Computed values

According to vdW-DF-cx, Nb3AlC2N2 (P3m1) has a DOS near E_F (about ±0.4 eV) of 0.499 states/eV per atom. At the r2SCAN+D3(BJ)-ATM level, Bi on the Mg site in güggenite (Cu2MgO3) (1 in 8) shows a DOS near E_F (about ±0.4 eV) of 0.365 states/eV per atom.